First-principles data

According to ωB97M-V//r2SCAN+rVV10, tricarbonyl(trimethylenemethane)ruthenium adsorbed on a full inhibitor layer of acetylacetone (enol) (bound by Hacac + OH* → C5H7O2* + H2O; 3.0 per nm²), less one molecule per cell, on hydroxylated monoclinic ZrO2 (-111) surface with a bridging OH density of 4.5 nm⁻² (1.33 nm² periodic slab model) (remark: not checked against measurements; the reference layer relaxed to a lower form) has a molecular adsorption energy (negative if bound) of -0.68 eV.

According to DFT-LDA, Nd-doped, O-deficient anatase TiO2 (2 Nd_Ti + 1 V_O in 8 f.u.) (lowest-energy configuration found, zero stress, space group P1, axes of the ideal anatase cell with a ≤ b) (remark: the same calculation in r2SCAN+rVV10 missed its lab check; the anatase cell is probably only metastable; the anatase cell is partly reconstructed) has a soft-mode frequency along a of 491 cm-1, a soft-mode frequency along b of 514 cm-1, a soft-mode frequency along c of 177 cm-1, a soft-mode share of the ionic permittivity along a of 0.16, a soft-mode share of the ionic permittivity along b of 0.17 and a soft-mode share of the ionic permittivity along c of 0.12.

At the HSE06 on r2SCAN+rVV10 geometries level, an unsupported 6-cation-layer HfO2 (110) slab cleaved from the tetragonal P42/nmc phase (Miller indices referred to a 3.6 × 3.6 × 5.2 Å cell, NH substituted for O, 2 per 26 Å² surface cell on each side) (remark: not checked against measurements; it may have no barrier to the lower form; the bare film was held to its symmetry; sensitive to the arrangement of H; only metastable) shows a change in ionisation energy from the bare film (from the bulk band edge, mean of both faces) of -1.78 eV.

According to HSE06-D3//r2SCAN+rVV10, AlMe2Cl adsorbed on amorphous SiO2 with 4.1 F per nm² (coverage 0.69 × 10¹⁴ cm⁻², molecular state) (remark: not checked against measurements; one small patch, and a learned potential made the glass; counts from the monomer, though the vapour can be largely dimers; the surface is metastable, as it has a lower form; at best metastable, as a reacted form is lower in r2SCAN+rVV10) has an adsorption energy (negative if bound) of -0.73 eV.

According to HSE, an Ag_Si center in elemental silicon (charge 0, spin 1/2, about Cs symmetry, nucleus: Si with 3 Si at 2.32 to 2.34 Å and 1 Ag at 2.45 Å, 4.0 Å from the atom with the most spin) (remark: not the lowest state that a search found; not HSE06's ground state; may be spin-contaminated; sensitive to the k-mesh) has a net spin on the atom (in its Voronoi cell) of 0.222 electrons, a net s spin on the atom (in its PAW sphere) of 0.013 electrons, a net p spin on the atom (in its PAW sphere) of 0.087 electrons and a net d spin on the atom (in its PAW sphere) of 0.001 electrons.

According to RPBE//rev-vdW-DF2, the reaction CH2C(O)O* → CH2* + CO2* on Cu(111) has an activation barrier from the adsorbed reactant of 0.81 eV.

According to DD-PBE0 + transition-state theory with r2SCAN prefactors, oxygen vacancy in amorphous In–Ga–Zn–O (In:Ga:Zn = 1:3:2) (168-atom supercell, sample 2) (remark: a learned potential made the glass; not checked against measurements) has a log10 of the defect's diffusivity in cm²/s (charge +2, at 100 °C) of -28.4, a log10 of the defect's diffusivity in cm²/s (charge +2, at 200 °C) of -22.5, a log10 of the defect's diffusivity in cm²/s (charge +2, at 300 °C) of -18.6 and a log10 of the defect's diffusivity in cm²/s (charge +2, at 400 °C) of -16.0.

At the LAK ΔSCF on r2SCAN geometries level, an In atom (neighbours O at 2.03, 2.04, 2.07 and 2.08 Å; nearest metal Ga at 3.01 Å; 2.4 Å from the defect) at an O vacancy (charge +2; the missing O was bonded to 2 In and 1 Zn; nearest metals In at 2.3 Å, In at 2.4 Å, Zn at 2.8 Å, In at 2.8 Å and In at 3.1 Å) in amorphous oxide with a metal composition of In:Ga:Zn = 2:1:2 (remark: not checked against measurements; a learned potential made the glass; without the cell's charged background, about 0.2 eV higher per unit of positive charge) shows a core-level In 3d binding-energy shift (relative to its element's mean in the defect-free film) of 0.34 eV.

At the r2SCAN+rVV10 level, the ligand transfer O* + SF4 → O-SF3* + F*, which hands F to a top Mg atom (originally bonded to 5 O) on bare MgO(100) surface (in-plane supercell area: 1.41 nm2) (remark: not checked against measurements) shows an activation barrier (from the adsorbed state) of 0.59 eV, a transition-state energy (relative to the separated reactants) of -0.86 eV and a reverse barrier of 0.09 eV.

According to r²SCAN, B20 cobalt monosilicide (P2_13) (geometry optimized at the r²SCAN level) has a mean Fermi velocity of 1.78 ×10⁵ m/s.

At the TASK on r2SCAN geometries level, heavily bismuth-doped 3C-SiC (F-43m, doping concentration 1.5×10²¹ cm⁻³, 3.12% C-site substitution) (periodic dopants in the neutral charge state, lattice vectors of the r2SCAN-relaxed undoped host, spin-orbit effects omitted) (remark: not checked against measurements) shows a shift of the conduction band edge on doping (aligned at the host's cores) of -0.165 eV, a spectral weight kept by the conduction band edge of 95 % and a share of the conduction band edge on Bi of 3.5 %.

At the scalar-relativistic LDA level, a single gas-phase pair of neutral Cs and Au atoms (lowest-energy state found, zero impact parameter, as a function of c.m. collision energy) (remark: not checked against measurements) shows a distance of closest approach (at 1000 eV) of 0.778 Å and a distance of closest approach (at 3000 eV) of 0.573 Å.

At the transition-state theory with Eckart tunneling on PW6B95-D3(BJ)//ωB97X-D3(BJ) level, the gas-phase ligand exchange MoO2I2 + SiH3N(CH3)2 → MoO2(N(CH3)2)I + SiH3I (remark: not checked against measurements) shows a log10 of the rate constant in cm³ molecule⁻¹ s⁻¹ (100 °C, high-pressure limit) of -21.7, a log10 of the rate constant in cm³ molecule⁻¹ s⁻¹ (200 °C, high-pressure limit) of -20.5, a log10 of the rate constant in cm³ molecule⁻¹ s⁻¹ (300 °C, high-pressure limit) of -19.7 and a log10 of the rate constant in cm³ molecule⁻¹ s⁻¹ (400 °C, high-pressure limit) of -19.2.

At the DD-r2SCAN level, a Li_Ga center in gallium mononitride (M_tot = 2 μ_B at q = 0, M_tot = 1 μ_B at q = -1) (remark: such values missed their lab check) shows an effective phonon energy (charge 0, along the 0/-1 configuration coordinate) of 35 meV, a relaxation energy (charge -1, from the geometry of charge 0) of 0.74 eV, a Huang Rhys factor (charge -1, from the geometry of charge 0) of 16, an effective phonon energy (charge -1, along the 0/-1 configuration coordinate) of 42 meV and an emission width at 0 K (electron capture at charge 0) of 0.42 eV.

According to ωB97M-V//ωB97X-D3(BJ), the dissociative attachment process e + NiO(OH) → O + Ni(OH)⁻ in the gas phase (remark: not checked against measurements; a ground state's spin is unsure) has a thermochemical threshold energy at 0 K of 2.71 eV.

At the rev-vdW-DF2 level, an ordered monolayer of the amine C10H6F17N (R-NH2 → RNH2*, R = 1H,1H,2H,2H-perfluorodecyl) on clean Mo(110) (2.38 molecules/nm², 1 per cell) (remark: not checked against measurements) shows a reaction energy per molecule (from the uncoated surface and the gas, negative if favourable) of -1.89 eV, a reaction energy per area (from the uncoated surface and the gas, negative if favourable) of -4.5 eV/nm² and a work function of the uncoated surface of 4.83 eV.